First-principles data

r²SCAN run on Sc₅SbS₄ (Immm, no. 71) finished: unscreened plasma energy of free electrons = 4.71 eV, least unscreened plasma energy over polarisations = 3.56 eV, lowest plasmon = 18.97 eV, plasmonic quality −ε1/ε2 at 633 nm = 0.31, sunlight absorbed by an opaque piece = 45 %, daylight through a 10 nm film = 63 %
r²SCAN run on Fe₂AlSi (Pm3̄m, no. 221) finished: unscreened plasma energy of free electrons = 4.96 eV, sunlight absorbed by an opaque piece = 50 %, daylight through a 10 nm film = 26 %, mean interband ε2 from 800 to 2500 nm = 6.7
r²SCAN run on MgIrIn₄ (I4/mcm, no. 140) finished: unscreened plasma energy of free electrons = 3.99 eV, least unscreened plasma energy over polarisations = 3.73 eV, lowest plasmon = 12.42 eV, sunlight absorbed by an opaque piece = 42 %, daylight through a 10 nm film = 23 %, width of hyperbolic range = 0.00 eV
r²SCAN run on YNiGe₂ (Cmcm, no. 63) finished: unscreened plasma energy of free electrons = 4.60 eV, least unscreened plasma energy over polarisations = 3.62 eV, lowest plasmon = 16.50 eV, sunlight absorbed by an opaque piece = 44 %, daylight through a 10 nm film = 28 %, width of hyperbolic range = 0.00 eV